Calculated properties

compound	space group	functional	conduction-band effective mass [m0]
rhombohedral Rb2ScInBr6	R-3	r²SCAN+rVV10	2.00
LiP4N7	C2/c	r2SCAN	0.75
rhombohedral Sr6InCr(BO3)6	R-3	r²SCAN+U	11.00
triclinic C10H12N2O3S	P-1	r²SCAN+rVV10	7.90
orthorhombic Rb2MgHF3	Immm	r2SCAN	0.76
orthorhombic K2TaF7	Pnma	r2SCAN	25.00
cubic FrTlF3	Fm-3m	r2SCAN	0.75
monoclinic NaHg2GaF8	P2/m	r2SCAN	0.52
triclinic C18H4Cl4N4S4	P-1	r²SCAN+rVV10	1.60
tetragonal SnRuSbO6	P42nm	r2SCAN	0.35
tetragonal Cs2Rb3Br3F2	I4/mmm	r²SCAN+rVV10	0.47
GaCrO3	C2/c	r²SCAN+U	3.30
BaNb2V2O11	R-3m	r2SCAN	1.20
orthorhombic PbCuMn2Cl8	Cmmm	r²SCAN+U+rVV10	2.50
monoclinic SrAsS3	P21/c	r²SCAN+rVV10	1.80
phosphosiderite (FePO4·2H2O)	-	r²SCAN+U	17.00